First-principles data

Compound; System; Functional; Remark; Isotropic ¹¹⁵In hyperfine coupling [MHz]; Principal ¹¹⁵In hyperfine value (smallest in size) [MHz]; Principal ¹¹⁵In hyperfine value (middle in size) [MHz]; Principal ¹¹⁵In hyperfine value (largest in size) [MHz]
amorphous In-Ga-Zn oxide (In:Ga:Zn = 2:3:1); "In atom (neighbours O at 2.09, 2.10, 2.12, 2.21 and 2.31 Å; nearest metal Ga at 3.13 Å; 2.37 Å from the defect) at an O vacancy (charge +1; the missing O was bonded to 2 In and 2 Ga; nearest metals In at 2.0 Å, In at 2.4 Å, Ga at 2.4 Å, Ga at 2.7 Å and Zn at 3.1 Å)"; LAK on r2SCAN geometries; "not checked against measurements; a learned potential made the glass; it may ionize in a larger cell; the isotropic part lacks core polarization; this form is never the stable one in HSE06"; 345; 331; 333; 372